trigonal CaSc₂S₃ (P3̄m1) | DFT-r2SCAN | scandium 3d occupation number per atom 1.9 | sulfur 3p occupation number per atom 5.0 | occupied S 3p band centre relative to EF -5.20 eV
triclinic C₆H₅N₃O₄ (P1̄) | r2SCAN+rVV10 | carbon 2p occupation number per atom 2.8 | occupied C 2p band center relative to the valence band maximum -4.61 eV | hydrogen 1s occupation number per atom 0.6 | occupied H 1s band center relative to the valence band maximum -6.10 eV | oxygen 2p occupation number per atom 4.4 | occupied O 2p band center relative to the valence band maximum -3.38 eV
tetragonal Sc₅HfZn₄ (P4/mmm) | DFT-r2SCAN | scandium 3d occupation number per atom 2.1 | occupied Sc 3d band centre relative to EF -1.45 eV | hafnium 5d occupation number per atom 3.2 | occupied Hf 5d band centre relative to EF -1.04 eV | zinc 3d occupation number per atom 9.9 | occupied Zn 3d band centre relative to EF -7.24 eV
Na3Mn2PuO6 (C2/m) | r2SCAN+U | manganese 3d occupation number per atom 5.2 | occupied Mn 3d band center relative to the valence band maximum -2.60 eV | plutonium 6d occupation number per atom 1.7 | occupied Pu 6d band center relative to the valence band maximum -4.48 eV | plutonium 5f occupation number per atom 4.7 | occupied Pu 5f band center relative to the valence band maximum -2.42 eV
monoclinic Ba₃Ga₄Al₂ (C2/m) | DFT-r2SCAN | aluminum 3p occupation number per atom 2.4 | occupied Al 3p band centre relative to EF -2.64 eV
Y2Pt4Zn3Al (P-4m2) | DFT-r2SCAN | aluminum 3p occupation number per atom 2.4 | occupied Al 3p band centre relative to EF -3.75 eV
Zr2Ti3Ni2 (C2/m) | DFT-r2SCAN | zirconium 4d occupation number per atom 3.1 | occupied Zr 4d band centre relative to EF -1.65 eV | titanium 3d occupation number per atom 3.0 | occupied Ti 3d band centre relative to EF -1.63 eV | nickel 3d occupation number per atom 8.8 | occupied Ni 3d band centre relative to EF -2.70 eV
monoclinic SrPt₂GeSb (P2₁/m) | DFT-r2SCAN | antimony 5s occupation number per atom 1.7 | occupied Sb 5s band centre relative to EF -10.12 eV | antimony 5p occupation number per atom 3.6 | occupied Sb 5p band centre relative to EF -3.93 eV
BaPdAgSn2 (P4/nmm) | DFT-r2SCAN | tin 5s occupation number per atom 1.6 | occupied Sn 5s band centre relative to EF -7.21 eV | tin 5p occupation number per atom 3.1 | occupied Sn 5p band centre relative to EF -2.28 eV
monoclinic La₄MgGe₂ (Cc) | DFT-r2SCAN | germanium 4p occupation number per atom 3.0 | occupied Ge 4p band centre relative to EF -1.78 eV
orthorhombic Sc₂SnSe₄ (Cmcm) | DFT-r2SCAN | scandium 3d occupation number per atom 1.6 | tin 5s occupation number per atom 1.9 | occupied Sn 5s band center relative to the valence band maximum -5.77 eV | tin 5p occupation number per atom 1.6 | selenium 4p occupation number per atom 4.7 | occupied Se 4p band center relative to the valence band maximum -2.80 eV
hexagonal Cr₄ZnGeC₂ (P6̄m2) | DFT-r2SCAN | germanium 4p occupation number per atom 2.8 | occupied Ge 4p band centre relative to EF -3.91 eV | carbon 2p occupation number per atom 3.4 | occupied C 2p band centre relative to EF -4.60 eV
tetragonal CaLa₂CoSn (P4/mmm) | DFT-r2SCAN | lanthanum 5d occupation number per atom 2.4 | occupied La 5d band centre relative to EF -1.82 eV | lanthanum 4f occupation number per atom 0.2 | occupied La 4f band centre relative to EF -1.32 eV | cobalt 3d occupation number per atom 8.1 | occupied Co 3d band centre relative to EF -1.90 eV
orthorhombic FeAm₃O₆ (Cmc2₁) | r2SCAN+U | oxygen 2p occupation number per atom 4.8 | occupied O 2p band center relative to the valence band maximum -4.31 eV
monoclinic C₆H₁₀Cl₆N₄Sn (P2₁/c) | r2SCAN+rVV10 | tin 5s occupation number per atom 1.1 | occupied Sn 5s band center relative to the valence band maximum -7.99 eV | tin 5p occupation number per atom 1.1 | occupied Sn 5p band center relative to the valence band maximum -3.25 eV | carbon 2p occupation number per atom 2.7 | occupied C 2p band center relative to the valence band maximum -4.91 eV
monoclinic Mg₄RhBi (C2/c) | DFT-r2SCAN | rhodium 4d occupation number per atom 9.0 | occupied Rh 4d band centre relative to EF -2.15 eV | bismuth 6s occupation number per atom 1.9 | occupied Bi 6s band centre relative to EF -11.19 eV | bismuth 6p occupation number per atom 4.8 | occupied Bi 6p band centre relative to EF -2.66 eV
trigonal Zr₈Ge₂C₃N₃ (P3̄m1) | DFT-r2SCAN | zirconium 4d occupation number per atom 2.7 | occupied Zr 4d band centre relative to EF -3.43 eV | germanium 4s occupation number per atom 1.5 | occupied Ge 4s band centre relative to EF -8.80 eV | germanium 4p occupation number per atom 2.8 | occupied Ge 4p band centre relative to EF -2.93 eV
monoclinic Tl₂CaTa₂O₇ (C2/m) | r2SCAN+rVV10 | thallium 6s occupation number per atom 1.8 | occupied Tl 6s band center relative to the valence band maximum -3.43 eV | thallium 6p occupation number per atom 0.6 | occupied Tl 6p band center relative to the valence band maximum -3.55 eV | tantalum 5d occupation number per atom 2.4 | occupied Ta 5d band center relative to the valence band maximum -4.53 eV
V5GaC2 (Immm) | DFT-r2SCAN | vanadium 3d occupation number per atom 3.9 | occupied V 3d band centre relative to EF -2.25 eV | gallium 4s occupation number per atom 1.2 | occupied Ga 4s band centre relative to EF -7.38 eV | gallium 4p occupation number per atom 2.6 | occupied Ga 4p band centre relative to EF -3.03 eV
monoclinic La₆Ni₂Ru (P2₁/c) | DFT-r2SCAN | lanthanum 5d occupation number per atom 2.2 | occupied La 5d band centre relative to EF -1.56 eV | lanthanum 4f occupation number per atom 0.2 | occupied La 4f band centre relative to EF -1.53 eV | nickel 3d occupation number per atom 8.9 | occupied Ni 3d band centre relative to EF -1.90 eV
La3(SeO3)4F (P63mc) | DFT-r2SCAN | lanthanum 5d occupation number per atom 1.0 | occupied La 5d band center relative to the valence band maximum -3.03 eV | lanthanum 4f occupation number per atom 0.2 | occupied La 4f band center relative to the valence band maximum -1.99 eV | selenium 4p occupation number per atom 2.1 | occupied Se 4p band center relative to the valence band maximum -4.36 eV
KCoFe(PO4)2 (P21/c) | r2SCAN+U | potassium 3p occupation number per atom 6.0 | occupied K 3p band center relative to the valence band maximum -11.76 eV | cobalt 3d occupation number per atom 7.2 | occupied Co 3d band center relative to the valence band maximum -2.47 eV | iron 3d occupation number per atom 5.6 | occupied Fe 3d band center relative to the valence band maximum -6.23 eV
tetragonal YMnRuSi₂ (I4̄m2) | DFT-r2SCAN | yttrium 4d occupation number per atom 2.2 | occupied Y 4d band centre relative to EF -2.71 eV | manganese 3d occupation number per atom 5.7 | occupied Mn 3d band centre relative to EF -2.76 eV | ruthenium 4d occupation number per atom 7.5 | occupied Ru 4d band centre relative to EF -2.67 eV
orthorhombic Fe₅Ge (Cmmm) | DFT-r2SCAN | iron 3d occupation number per atom 6.8 | occupied Fe 3d band centre relative to EF -2.68 eV | germanium 4s occupation number per atom 1.5 | occupied Ge 4s band centre relative to EF -9.85 eV | germanium 4p occupation number per atom 3.3 | occupied Ge 4p band centre relative to EF -4.62 eV
Ag2In2Se3S (C2) | r2SCAN+rVV10 | silver 4d occupation number per atom 9.8 | occupied Ag 4d band center relative to the valence band maximum -3.18 eV | indium 5s occupation number per atom 1.0 | occupied In 5s band center relative to the valence band maximum -6.38 eV | indium 5p occupation number per atom 1.6 | selenium 4p occupation number per atom 4.6
Sr2Ag4AuGa3 (P-4m2) | DFT-r2SCAN | gallium 4p occupation number per atom 2.7 | occupied Ga 4p band centre relative to EF -2.32 eV
monoclinic Y₄Ga₅Si₂ (P2/m) | DFT-r2SCAN | yttrium 4d occupation number per atom 2.1 | occupied Y 4d band centre relative to EF -2.08 eV | gallium 4s occupation number per atom 1.1 | occupied Ga 4s band centre relative to EF -6.34 eV | gallium 4p occupation number per atom 2.2 | occupied Ga 4p band centre relative to EF -2.65 eV
orthorhombic Zr₃Cu₂Zn₄ (Cccm) | DFT-r2SCAN | zirconium 4d occupation number per atom 3.5 | occupied Zr 4d band centre relative to EF -1.90 eV | copper 3d occupation number per atom 9.7 | occupied Cu 3d band centre relative to EF -3.18 eV | zinc 3d occupation number per atom 9.9 | occupied Zn 3d band centre relative to EF -7.28 eV
monoclinic C₉H₄BrNS₃ (C2/c) | r2SCAN+rVV10 | sulfur 3p occupation number per atom 3.7 | occupied S 3p band center relative to the valence band maximum -4.26 eV | bromine 4p occupation number per atom 4.9 | occupied Br 4p band center relative to the valence band maximum -3.24 eV
C15H16N2O3S (P-1) | r2SCAN+rVV10 | carbon 2p occupation number per atom 2.8 | occupied C 2p band center relative to the valence band maximum -4.98 eV | hydrogen 1s occupation number per atom 0.7 | occupied H 1s band center relative to the valence band maximum -5.94 eV | oxygen 2p occupation number per atom 4.8 | occupied O 2p band center relative to the valence band maximum -4.06 eV
cubic WNi₄Ru (F4̄3m) | DFT-r2SCAN | tungsten 5d occupation number per atom 5.0 | occupied W 5d band centre relative to EF -3.14 eV | nickel 3d occupation number per atom 8.8 | occupied Ni 3d band centre relative to EF -2.43 eV | ruthenium 4d occupation number per atom 7.3 | occupied Ru 4d band centre relative to EF -2.73 eV
B2 ThTe | r2SCAN+rVV10 | thorium 6d occupation number per atom 3.1 | occupied Th 6d band centre relative to EF -2.64 eV | thorium 5f occupation number per atom 0.4 | occupied Th 5f band centre relative to EF -2.27 eV | tellurium 5s occupation number per atom 1.6 | occupied Te 5s band centre relative to EF -12.35 eV